DFT results

At the DFT-r2SCAN level, MgAgTe2 (Amm2) shows an electron-phonon resistivity at 300 K of 46.1 μΩ·cm.

At the DFT-PBEsol level, TaVAl (Imma, No. 74) shows an electron-phonon resistivity at 300 K of 46.1 μΩ·cm.

According to DFT-PBEsol, TiRu5Al4 (P4/mmm, No. 123) has an electron-phonon resistivity at 300 K of 12.0 μΩ·cm.

At the DFT-PBEsol level, SrCa2Zn (P4/mmm) shows an electron-phonon resistivity at 300 K of 22.3 μΩ·cm.

According to DFT-PBEsol, BaLaCu2Zn2 (P-3m1, No. 164) has an electron-phonon resistivity at 300 K of 29.3 μΩ·cm.

At the DFT-r2SCAN level, Ti4GaSi (I422, No. 97) shows an electron-phonon resistivity at 300 K of 33.1 μΩ·cm.

At the DFT-r2SCAN level, TaW2 (Fd-3m) shows an electron-phonon resistivity at 300 K of 48.3 μΩ·cm.

At the DFT-r2SCAN level, ScPd5As (P4/mmm, No. 123) shows an electron-phonon resistivity at 300 K of 17.1 μΩ·cm.